| compound | space group | system | method | remark | cleavage energy [J m-2] |
|---|---|---|---|---|---|
| tetragonal LaOBiS2 | - | two-dimensional structure, 2L | PBE+D3(BJ) | - | 0.70 |
| gallium selenide | P-6m2, hexagonal | two-dimensional structure, layer number N = 1 | PET-OMat-S+D3(BJ) (machine-learned potential) | - | 0.30 |
| InTaS2Se2 | Pm | sheet, 1 layer | PET-OMat-S+D3(BJ) (machine-learned potential) | - | 0.38 |
| alpha-GeSe | Pnma | sheet, 2 layers | rev-vdW-DF2 | doubtful | 0.48 |